Computed values

When iPrOH adsorbed on bare monoclinic HfO2(001) (coverage 0.95 × 10¹⁴ cm⁻², molecular state) is calculated with ωB97M-V//r²SCAN+rVV10 (remark: the surface is metastable, as it has a lower form; at best metastable, as a reacted form is lower in r2SCAN+rVV10; a bond of the surface opens), the adsorption energy (negative if bound) is -2.33 eV.